The reaction Ru(tmm)(CO)3 → Ru(tmm)(CO)3* (between the inhibitors; Ru(tmm)(CO)3 = tricarbonyl(trimethylenemethane)ruthenium) at a full inhibitor layer of acetylacetone (enol) (bound by Hacac → C5H7O2* + ½ H2; 2.5 per nm²), less one molecule per cell, on clean Ru(0001) (1.57 nm² of surface per supercell) was studied in rev-vdW-DF2//r2SCAN+rVV10 (remark: not checked against measurements; the top may be a constrained point on the way into the layer), where its transition-state energy (relative to the separated reactants) equals -0.32 eV and its activation barrier (from the adsorbed state) equals 0.32 eV.
Within rev-vdW-DF2 on r2SCAN+rVV10 geometries, the reaction Si-C + NH3 → Si-NH2 + H-C of one molecule with one Si-C bond in Si40C44H60 model of a-SiC:H at 42 at% H (for cleavage of one typical Si–C bond of length 1.88 Å, Si center bound to 4 C, departing C bound to 2 H and 2 Si, angles at C of 107°, 108° and 111° to the bond) (remark: barely checked against measurements; the glass is a bond-switching model; probably about 0.2 eV too low, to judge by coupled cluster on molecules) is found to have a transition-state energy (relative to the free gas and the empty glass) of 3.42 eV and an activation barrier (from the molecule's lowest state beside the bond) of 3.73 eV.
The reaction Mo(NMe2)4 → C8H23MoN4* + H* (by C-H scission; Mo(NMe2)4 = tetrakis(dimethylamido)molybdenum) at a full inhibitor layer of bis(dimethylamino)dimethylsilane (bound by SiMe2(NMe2)2 → SiC4H12N* + C2H6N*; 1.3 per nm²) on clean W(110) (1.48 nm² of surface per supercell) was studied in r2SCAN+rVV10 (remark: not checked against measurements), where its transition-state energy (relative to the separated reactants) equals 0.93 eV, its activation barrier (from the adsorbed state) equals 1.60 eV, its shift of the transition-state energy by the inhibitor (inhibited less uninhibited surface, each at its best site) equals 5.32 eV and its reaction energy (from the separated reactants to the adsorbed products) equals -0.01 eV.
The reaction Mo(CO)6 → Mo(CO)5* + CO at a full inhibitor layer of bis(dimethylamino)dimethylsilane (bound by SiMe2(NMe2)2 + H* → SiC4H12N* + C2H7N; 2.1 per nm²), less one molecule per cell, on amorphous SiO2 with 4.1 OH per 100 Å² of surface (1.45 nm² of surface per supercell) was studied in ωB97M-V//r2SCAN+rVV10 (remark: not checked against measurements; one patch of a glass that a learned potential made; the reference layer relaxed to a lower form; the slab has a lower form), where its transition-state energy (relative to the separated reactants) equals 0.65 eV, its activation barrier (from the adsorbed state) equals 1.30 eV, its shift of the transition-state energy by the inhibitor (inhibited less uninhibited surface, each at its best site) equals 0.43 eV, its reaction energy (from the separated reactants to the adsorbed products) equals 0.45 eV and its reaction energy (from the separated reactants to the separated products) equals 0.65 eV.
The reaction [C5H7O2]* + HfCpCl3 → Cl* + [C5H7O2]Hf(C5H5)Cl2 (HfCpCl3 = trichloro(cyclopentadienyl)hafnium) at a full inhibitor layer of acetylacetone (enol) (bound by Hacac + NH2* → C5H7O2* + NH3; 3.4 per nm²), less one molecule per cell, on amorphous Si3N4 with 4.3 NH2 and 4.3 NH per nm² (1.16 nm² cell) was studied in r2SCAN+rVV10 (remark: not checked against measurements; its edge-sharing tetrahedra may be unusually reactive; one patch of a glass that a learned potential made; the slab has a lower form), where its transition-state energy (relative to the separated reactants) equals 1.30 eV, its activation barrier (from the adsorbed state) equals 2.35 eV, its reaction energy (from the separated reactants to the adsorbed products) equals -1.07 eV and its reaction energy (from the separated reactants to the separated products) equals -0.16 eV.
The reaction Si-H + HF → Si-F + H2 of one molecule with one Si-H bond in amorphous hydrogenated silicon-rich nitride (SiN:H) with 13 atomic percent hydrogen (simulation cell Si52N56H16) (at one 1.48 Å bond picked as typical, with the attacked Si bonded to 1 H, 2 N and 1 Si, and the leaving H to 1 Si) was studied in r2SCAN on r2SCAN+rVV10 geometries (remark: barely checked against measurements; the glass is a bond-switching model; probably about 0.2 eV too low, to judge by coupled cluster on molecules), where its transition-state energy (relative to the free gas and the empty glass) equals 1.44 eV and its activation barrier (from the molecule's lowest state beside the bond) equals 2.06 eV.
The reaction Si-H + HBr → Si-Br + H2 of one molecule with one Si-H bond in amorphous SiCN:H dielectric whose H atomic fraction is 39% (represented by Si36N22C28H54) (lowest among the bonds of this kind examined) was studied in rev-vdW-DF2 on r2SCAN+rVV10 geometries (remark: barely checked against measurements; the glass is a bond-switching model; probably about 0.2 eV too low, to judge by coupled cluster on molecules), where its transition-state energy (relative to the free gas and the empty glass) equals 0.32 eV.
The reaction B-N + H2 → B-H + H-N of one molecule with one B-N bond in Si28B24N54C8H10 model of amorphous SiBCN with 8 at.% hydrogen (average of 3 typical bonds) was studied in PBE0-D3(BJ) on r2SCAN+rVV10 geometries (remark: barely checked against measurements; the glass is a bond-switching model; this glass's gap and easiest reactions may be those of defects; probably about 0.2 eV too low, to judge by coupled cluster on molecules; at some sites the attacked bond doesn't fully break), where its transition-state energy (relative to the free gas and the empty glass) equals 1.73 eV and its activation barrier (from the molecule's lowest state beside the bond) equals 1.90 eV.
The reaction [CH3O]* + Ru(dmbd)(CO)3 → [CH3O]Ru(dmbd)(CO)2* + CO (Ru(dmbd)(CO)3 = tricarbonyl(2,3-dimethylbutadiene)ruthenium) at a full inhibitor layer of trimethoxy(propyl)silane (bound by Si(nPr)(OMe)3 → SiC5H13O2* + CH3O*; 1.7 per nm²) on clean TiN(100) surface (1.78 nm² of surface per supercell) was studied in rev-vdW-DF2//r2SCAN+rVV10 (remark: not checked against measurements), where its transition-state energy (relative to the separated reactants) equals 2.13 eV, its reaction energy (from the separated reactants to the adsorbed products) equals 1.31 eV and its reaction energy (from the separated reactants to the separated products) equals 1.34 eV.
The reaction RuCpEt(CO)2 → Ru(C5H5)Et(CO)* + CO* (RuCpEt(CO)2 = dicarbonyl(cyclopentadienyl)(ethyl)ruthenium) on pristine C54-TiSi2(001) (1.57 nm² of surface per supercell) was studied in r2SCAN+rVV10 (remark: this method missed its lab check on barriers; a higher saddle may lie on the way; other bonds change too; the slab has a lower form), where its transition-state energy (relative to the separated reactants) equals -2.67 eV.
Within HSE06-D3(BJ)//r2SCAN+rVV10, the reaction O-H* + HfCp(NMe2)3 → O-Hf(C5H5)(NMe2)2* + HNMe2 (HfCp(NMe2)3 = (cyclopentadienyl)tris(dimethylamido)hafnium) at a full inhibitor layer of benzenethiol (bound by PhSH + OH* → C6H5S* + H2O; 4.2 per nm²), less one molecule per cell, on amorphous HfO2 with 6.7 OH per nm² (1.19 nm² cell) (remark: not checked against measurements; a surface atom is drawn up, over an unknown barrier; from a constrained structure, not a true saddle; one patch of a glass that a learned potential made; the true top may be higher) is found to have a transition-state energy (relative to the separated reactants) of 0.02 eV, an activation barrier (from the adsorbed state) of 0.98 eV and a shift of the transition-state energy by the inhibitor (inhibited less uninhibited surface, each at its best site) of 1.77 eV.
The reaction Zn-O + H2O → Zn-OH + H-O of one molecule with one Zn-O bond in amorphous InGaZnO4 network (lowest among the bonds of this kind examined) was studied in r2SCAN+rVV10 (remark: barely checked against measurements; a learned potential made the glass; probably about 0.2 eV too low, to judge by coupled cluster on molecules; the search is unsure in glasses with a metal; the molecule may have easier ways to react; the attacked bond doesn't fully break), where its transition-state energy (relative to the free gas and the empty glass) equals -0.14 eV.